First-principles data

Compound & Symmetry & Theory & Remark & Mixing enthalpy with respect to P2/m OsTeSe and P2/m RuTeSe [meV atom⁻¹] \\
\hline
Os1 Ru1 Se2 Te2 & C2, monoclinic & B3PW91 & doubtful: it includes the strain energy of another functional's geometry & -0.126 \\
Os1 Ru3 Se4 Te4 & C2/m, monoclinic & B3PW91 & doubtful: it includes the strain energy of another functional's geometry & -0.647 \\